DFT results

compound & symmetry & case & method & workfunction [eV] \\
\hline
NiCoSi4(101) slab & P4/mmm, #123 & 12.3 Å film & LDA & 5.0 \\